First-principles data

Task: estimate the DFT-PBE result for the (010) facet of ferroelectric NaNO₂ (5.4 Å slab).
Answer: electron affinity 3.9 eV

Q: What does DFT (LDA) give for SnSi₅C₆ (space group P31m, trigonal)?
A: The volume is 11 A^3/atom.